formula, symmetry, functional, width of hyperbolic range [eV], mean interband ε2 from 800 to 2500 nm
Ta2Nb3W3, Immm, DFT (r2SCAN), 0.00, 32
La4ZnSe2S, P2/m, r2SCAN+rVV10, 0.00, 26
Ca4Ag3Bi8, P-4m2, r2SCAN+rVV10, 0.00, 45
Sc4Rh2Ga, R-3m, DFT (r2SCAN), 0.00, 35
RhPd6Cu, P4/mmm, DFT (r2SCAN), 0.00, 68
La2Pt4SnSi3, P-4m2, DFT (r2SCAN), 0.00, 29
BaMgRuGa2, P4/mmm, DFT (r2SCAN), 0.00, 2.8
Ta6NbMo2, C2/m, DFT (r2SCAN), 0.00, 44
Pd6GaSb2, P-62m, DFT (r2SCAN), 0.00, 34
NbPd12Cu3, P4/mmm, DFT (r2SCAN), 0.00, 71
CaMg4Pd2, P42/mnm, DFT (r2SCAN), 0.00, 37
Ca2Rh5GeSi2, P4/mbm, DFT (r2SCAN), 0.00, 28